- orthorhombic LaTaO₄: HSE06@PBE calculated largest energy gap near the Fermi level 5.288 eV, calculated E_LUMO − E_HOMO 5.288 eV
- HfO₂ (No. 137), La substitutional on Hf, biaxial ε∥ = +0.75% on (001), doping level 1/8: DFT (PBE) calculated largest energy gap near the Fermi level 4.591 eV, calculated E_LUMO − E_HOMO 0.000 eV [measured: undoped HfO2 (monoclinic, P21/c): band gap 5.7 eV]
- GeSi₃O₈ (No. 5), neutral Si interstitial, 24 atoms per supercell: revPBE calculated largest energy gap near the Fermi level 2.601 eV, calculated E_LUMO − E_HOMO 2.601 eV
- Ag₃CuI₄ (No. 215), neutral Cu vacancy, 32 atoms per supercell: r2SCAN meta-GGA calculated largest energy gap near the Fermi level 1.873 eV, calculated E_LUMO − E_HOMO 0.000 eV
- InGaAs₂ (No. 156), Al substitutional on Ga, biaxial ε∥ = -1.5% on (0001), doping level 1/9: HSE06 hybrid DFT calculated largest energy gap near the Fermi level 0.447 eV, calculated E_LUMO − E_HOMO 0.447 eV [measured: Ga0.5In0.5As (alloy): band gap 0.8 eV (polycrystal, 100 K, direct, n = 5e16 to 2.5e18 cm-3, photoconductivity)]
- Mg₂SnGeO₆ (No. 146): DFT (PBE) calculated largest energy gap near the Fermi level 2.520 eV, calculated E_LUMO − E_HOMO 2.520 eV
- MgCdSe₂ (No. 122): PBE0 calculated largest energy gap near the Fermi level 3.304 eV, calculated E_LUMO − E_HOMO 3.304 eV
- Zn₃S₂Se (No. 156), neutral S-on-Zn antisite defect (site 5 of 6), 36 atoms per supercell: HSE06@PBE calculated largest energy gap near the Fermi level 1.966 eV, calculated E_LUMO − E_HOMO 1.966 eV